Computed values

GeSi3C6 (R3m) by r²SCAN → DOS near EF (about ±0.2 eV) 0.157 states/eV per atom
Ag3Cu2NiSn2 (R3m), P = 12 GPa by LAK → DOS near EF (about ±0.2 eV) 0.314 states/eV per atom
Au4Ag (R-3m) by PBE → DOS near EF (about ±0.2 eV) 0.283 states/eV per atom
W2Mo (Fmmm) by PBEsol+SOC → DOS near EF (about ±0.2 eV) 0.511 states/eV per atom, mean carrier speed at the Fermi energy 6.966 10⁵ m/s
TaMn3Zn4 (Cmmm), +1.5% biaxial strain in the (100) plane by PBEsol → DOS near EF (about ±0.2 eV) 0.623 states/eV per atom, spin polarization near EF -17.92 %, largest on-site spin moment 2.856 μ_B, E(ε) − E(0) 1.275 meV/atom, ⟨σ∥⟩ (tension positive) 0.920 GPa
TiMoS5 (Pm), at the lattice parameters of HfMoS5 by MS2 (remark: doubtful) → DOS near EF (about ±0.2 eV) 0.349 states/eV per atom
LiAu2P2 (I4/mmm) by r²SCAN → DOS near EF (about ±0.2 eV) 0.214 states/eV per atom
NbReSe2Te2 (P-6m2), P = 3 GPa by LDA → DOS near EF (about ±0.2 eV) 0.917 states/eV per atom
TaMoCSi (R3m) by LDA → DOS near EF (about ±0.2 eV) 0.814 states/eV per atom, mean carrier speed at the Fermi energy 3.722 10⁵ m/s
Ru2Cu3 (R-3m) by PBEsol → DOS near EF (about ±0.2 eV) 0.763 states/eV per atom
Ge2Si3C3Sn2 (R3m) by rev-vdW-DF2 → DOS near EF (about ±0.2 eV) 0.152 states/eV per atom
CoNi3GeSi3 (Pm), under biaxial strain of +2% in the (001) plane, other dimensions fixed by PBE (remark: doubtful: the average over energy may be far from the value at the Fermi level itself, and can even change the other way) → DOS near EF (about ±0.2 eV) 0.302 states/eV per atom
breithauptite (NiSb) (P63/mmc) by r²SCAN → DOS near EF (about ±0.2 eV) 0.452 states/eV per atom, mean carrier speed at the Fermi energy 6.589 10⁵ m/s
TaWS2Se2 (P3m1) by PBE+D3(BJ) → DOS near EF (about ±0.2 eV) 0.429 states/eV per atom
GaB2Sb3 (P3m1) by PBE → DOS near EF (about ±0.2 eV) 0.105 states/eV per atom
NbV (Pm-3m), at the lattice parameters of NbW by LDA → DOS near EF (about ±0.2 eV) 1.922 states/eV per atom, mean carrier speed at the Fermi energy 3.819 10⁵ m/s
Fe4STe3 (Pmm2), -1% isotropic strain within the (100) plane by optB88-vdW → DOS near EF (about ±0.2 eV) 0.731 states/eV per atom, spin polarization near EF -14.47 %, largest on-site spin moment 1.965 μ_B
Ir2Ni2SiGe3 (Pm) by r²SCAN → DOS near EF (about ±0.2 eV) 0.295 states/eV per atom
TaGe (P6_3/mmc) by vdW-DF-cx → DOS near EF (about ±0.2 eV) 0.485 states/eV per atom
CdZnO2 (P4/mmm), P = 1 GPa by vdW-DF-C09 → DOS near EF (about ±0.2 eV) 0.077 states/eV per atom
GaAlSb2 (Cm), +3.38% shear strain between [100] and [010] by PBE → DOS near EF (about ±0.2 eV) 0.404 states/eV per atom, mean carrier speed at the Fermi energy 9.125 10⁵ m/s, E(ε) − E(0) 3.618 meV/atom, tangential stress 1.368 GPa
VTiO3 (Pm-3m), P = 4 GPa by LDA → DOS near EF (about ±0.2 eV) 0.769 states/eV per atom, spin polarization near EF 98.05 %, largest on-site spin moment 3.070 μ_B
Heusler Ni2MnSn by r²SCAN → DOS near EF (about ±0.2 eV) 0.506 states/eV per atom, mean carrier speed at the Fermi energy 5.754 10⁵ m/s, spin polarization near EF -24.15 %, largest on-site spin moment 3.729 μ_B
TaWCN (Pmm2) by PW91 → DOS near EF (about ±0.2 eV) 0.083 states/eV per atom